Computed values

Co2Pt5Ni3 (C2/m, monoclinic) by PBEsol -> isotropic aggregate VP 4.990 km s⁻¹, polycrystalline transverse sound velocity 2.654 km s⁻¹, Debye temperature from elastic constants 376.4 K
CaCu4In (F-43m, cubic), point defect Sr_Ca, 1 in 4 by HSE06 -> substitution energy 0.52 eV
Fe2ZnAl (I-4m2, tetragonal), (100) face, 3.6 Å film by vdW-DF2 -> average DOS within approximately ±0.2 eV of the Fermi level 0.812 states/eV per atom, largest local magnetic moment (spin contribution) 2.220 Bohr magnetons
NbMoCo2Si2 (Pmn21, orthorhombic) by AM05 (remark: doubtful: it includes the strain energy of another functional's geometry) -> enthalpy of mixing ΔH_mix from the Pnma end members NbCoSi and MoCoSi -4.885 meV per atom